At the DFT (PBEsol) level, Be on the Cu site in CuBa2O3 (Immm) (1 out of 5) (remark: doubtful: a missing or small moment may come from starting with too little spin, or none) shows an energy of substitution of -2.72 eV.
According to r2SCAN meta-GGA, Sb on the As site (site 3 of 3) in Ga7P2As5 (I-4m2) (1 out of 10) has an energy of substitution of 0.76 eV.
At the DFT (PBEsol) level, Zn on the C site in monoclinic silver carbonate (1 out of 6) shows an energy of substitution of 2.65 eV.
At the r2SCAN meta-GGA level, Sn substituting for S in PtS (P42/mmc) (1 in 16) shows an energy of substitution of 3.22 eV.
At the optB86b-vdW level, Ge substituting for P in In2GaPAs2 (P1) (1 in 6) (remark: doubtful: it includes the strain energy of another functional's geometry) shows an energy of substitution of 1.21 eV.
According to r2SCAN meta-GGA, Sc on the Ca site (site 3 of 3) in ordered Sr0.25Ca0.75Cu (P3m1) (1 out of 12) has an energy of substitution of 0.41 eV.
At the r2SCAN meta-GGA level, Rh on the Co site (site 1 of 2) in Co3FeSc4 (I4/mmm) (1 out of 12) shows an energy of substitution of -1.56 eV.
At the r2SCAN+rVV10 level, As on the S site (next to 3 Mo) in MoTaS4 (P-6m2) (1 out of 16) (remark: doubtful: it includes the strain energy of another functional's geometry) shows an energy of substitution of 1.97 eV.